Computed values

Q: What does rVV10 give for a W atom occupying a Mo lattice site (site 3 of 4) in triclinic TaMo<sub>4</sub>Se<sub>10</sub> in No. 1 (1 in 8)?
A: The unit cell dimension a is 5.882 Å, the unit-cell parameter b is 6.731 Å, the c lattice constant is 8.990 Å, the mean dopant–neighbour distance over the 6 closest atoms is 2.574 Å and the atomic volume change ΔΩ/Ω<sub>0</sub> is -0.050 %.

Task: estimate the DFT-PBEsol result for N substituting for S (next to 2 S) in KTlS3 in Cc (1 in 18).
Answer: unit cell dimension a 6.969 Å, unit-cell parameter b 10.30 Å, c lattice constant 7.092 Å, mean dopant–neighbour distance over the 2 closest atoms 1.700 Å and atomic volume change ΔΩ/Ω<sub>0</sub> 0.161 %

Task: estimate the DFT (r2SCAN) result for an Y atom occupying a Sc lattice site in monoclinic ScCu<sub>2</sub>O<sub>4</sub> in No. 15 (1 in 4).
Answer: unit cell dimension a 7.607 Å, unit-cell parameter b 9.415 Å, c lattice constant 5.446 Å, mean dopant–neighbour distance over the 8 closest atoms 2.357 Å and atomic volume change ΔΩ/Ω<sub>0</sub> 2.639 %

Q: What does DFT (r2SCAN) give for a Sn atom occupying a Ga lattice site in monoclinic InGaTe<sub>3</sub> in No. 14 (1 in 8)?
A: The unit cell dimension a is 7.538 Å, the unit-cell parameter b is 8.198 Å, the c lattice constant is 13.55 Å, the mean dopant–neighbour distance over the 4 closest atoms is 2.894 Å and the atomic volume change ΔΩ/Ω<sub>0</sub> is 0.713 %.

Task: estimate the DFT (r2SCAN) result for Ni substituting for Cr in W3Cr in Fm-3m (1 in 8).
Answer: unit cell dimension a 6.199 Å, mean dopant–neighbour distance over the 8 closest atoms 2.706 Å and atomic volume change ΔΩ/Ω<sub>0</sub> -0.103 %

Task: estimate the DFT (r2SCAN) result for a Ge atom occupying a Sb lattice site in rhombohedral K<sub>3</sub>Ag<sub>3</sub>Sb<sub>2</sub> in No. 166 (1 in 8).
Answer: unit cell dimension a 6.136 Å, c lattice constant 22.63 Å, mean dopant–neighbour distance over the 3 closest atoms 2.596 Å and atomic volume change ΔΩ/Ω<sub>0</sub> -1.090 %

Q: What does DFT (r2SCAN) give for an In atom occupying a Si lattice site in triclinic Y<sub>6</sub>Si<sub>2</sub>SbTe<sub>3</sub> in No. 2 (1 in 6)?
A: The unit cell dimension a is 4.295 Å, the unit-cell parameter b is 8.712 Å, the c lattice constant is 9.696 Å, the mean dopant–neighbour distance over the 6 closest atoms is 3.013 Å and the atomic volume change ΔΩ/Ω<sub>0</sub> is 0.988 %.

Task: estimate the DFT (r2SCAN) result for an Al atom occupying a Ge lattice site in monoclinic ordered W<sub>0.75</sub>Mo<sub>0.25</sub>Ge<sub>0.5</sub>Si<sub>1.5</sub> in No. 12 (25% Al).
Answer: unit cell dimension a 8.562 Å, unit-cell parameter b 3.227 Å, c lattice constant 12.53 Å, mean dopant–neighbour distance over the 10 closest atoms 2.654 Å and atomic volume change ΔΩ/Ω<sub>0</sub> -0.118 %

Task: estimate the DFT (r2SCAN) result for trigonal Sc<sub>3</sub>Pd<sub>2</sub>Cu in No. 164.
Answer: unit cell dimension a 4.630 Å and c lattice constant 11.38 Å

Task: estimate the r2SCAN+D3(BJ) result for triclinic In<sub>4</sub>Ga<sub>12</sub>AsSe<sub>15</sub> in No. 1.
Answer: unit cell dimension a 7.670 Å, unit-cell parameter b 7.686 Å and c lattice constant 16.35 Å

Task: estimate the DFT (r2SCAN) result for a S atom occupying an O lattice site (4-fold site) in trigonal NaBa<sub>2</sub>Ta<sub>3</sub>O<sub>9</sub> in No. 164 (1 in 18).
Answer: unit cell dimension a 5.751 Å, c lattice constant 7.114 Å, mean dopant–neighbour distance over the 2 closest atoms 2.394 Å and atomic volume change ΔΩ/Ω<sub>0</sub> 2.959 %

Q: What does DFT (r2SCAN) give for a Cu atom occupying a Cd lattice site in tetragonal ordered Mg<sub>0.5</sub>Cd<sub>0.25</sub>Zn<sub>0.25</sub>O in No. 121 (1 in 8)?
A: The unit cell dimension a is 4.680 Å, the c lattice constant is 9.256 Å, the mean dopant–neighbour distance over the 4 closest atoms is 2.007 Å and the atomic volume change ΔΩ/Ω<sub>0</sub> is -1.034 %.

Task: estimate the DFT (r2SCAN) result for tetragonal BaNiAuP in No. 129.
Answer: unit cell dimension a 3.914 Å, c lattice constant 11.33 Å, calculated density 8.116 g/cc, average nearest-neighbor distance 2.635 Å and minimum nearest-neighbour distance 2.254 Å

Q: What does DFT (r2SCAN) give for monoclinic HgN<sub>2</sub> in No. 12?
A: The unit cell dimension a is 3.553 Å, the unit-cell parameter b is 5.932 Å and the c lattice constant is 7.643 Å.

Q: What does DFT (r2SCAN) give for MgGa6Al in P4/mmm?
A: The unit cell dimension a is 4.212 Å and the c lattice constant is 7.894 Å.

Task: estimate the DFT (r2SCAN) result for a Ti atom occupying a Sc lattice site in hexagonal ScAl<sub>3</sub>C<sub>3</sub> in No. 194 (1 in 6).
Answer: unit cell dimension a 3.336 Å, c lattice constant 16.64 Å, mean dopant–neighbour distance over the 6 closest atoms 2.378 Å and atomic volume change ΔΩ/Ω<sub>0</sub> -1.037 %

Task: estimate the DFT (r2SCAN) result for a S atom occupying an O lattice site in cubic Sc<sub>6</sub>Al<sub>2</sub>O in No. 225 (1 in 4).
Answer: unit cell dimension a 8.919 Å, mean dopant–neighbour distance over the 6 closest atoms 2.389 Å and atomic volume change ΔΩ/Ω<sub>0</sub> 3.114 %

Q: What does DFT (r2SCAN) give for a Ta atom occupying a Co lattice site in cubic Mn<sub>2</sub>CoGe in No. 216 (1 in 8)?
A: The unit cell dimension a is 5.951 Å, the mean dopant–neighbour distance over the 8 closest atoms is 2.704 Å and the atomic volume change ΔΩ/Ω<sub>0</sub> is 0.188 %.

Q: What does DFT (r2SCAN) give for monoclinic Ta<sub>8</sub>Nb<sub>3</sub> in No. 12?
A: The unit cell dimension a is 15.50 Å, the unit-cell parameter b is 4.664 Å, the c lattice constant is 5.490 Å, the calculated density is 14.45 g/cc, the average nearest-neighbor distance is 2.838 Å and the β angle of the conventional unit cell is 90.13 degrees.

Q: What does DFT (r2SCAN) give for a W atom occupying a Nb lattice site in tetragonal YNb<sub>2</sub>Pd<sub>9</sub> in No. 123 (1 in 8)?
A: The unit cell dimension a is 3.981 Å, the c lattice constant is 12.02 Å, the mean dopant–neighbour distance over the 12 closest atoms is 2.772 Å and the atomic volume change ΔΩ/Ω<sub>0</sub> is -0.195 %.

Q: What does DFT (r2SCAN) give for N substituting for O (next to 1 Ti and 2 V) in TiVO4 in I41md (1 in 24)?
A: The unit cell dimension a is 6.459 Å, the c lattice constant is 5.851 Å, the mean dopant–neighbour distance over the 3 closest atoms is 1.932 Å and the atomic volume change ΔΩ/Ω<sub>0</sub> is 0.413 %.

Q: What does DFT (r2SCAN) give for monoclinic ZnGa<sub>4</sub>GeN<sub>6</sub> in No. 8?
A: The unit cell dimension a is 5.513 Å, the unit-cell parameter b is 9.554 Å and the c lattice constant is 5.192 Å.

Task: estimate the DFT (r2SCAN) result for LaAgSi in Cmcm.
Answer: unit cell dimension a 4.471 Å, unit-cell parameter b 7.741 Å, c lattice constant 8.207 Å, calculated density 6.428 g/cc, average nearest-neighbor distance 2.819 Å and mean nearest-neighbour (NN) distance of silver for a coordination number of 3 2.581 Å

Q: What does DFT-PBEsol give for a thin (001)-oriented layer of Y<sub>2</sub>O<sub>3</sub> (about 13 Å thick)?
A: The unit cell dimension a is 3.297 Å, the unit-cell parameter b is 5.935 Å, the average nearest-neighbor distance is 2.196 Å and the vertical distance between the top and bottom atoms is 11.39 Å.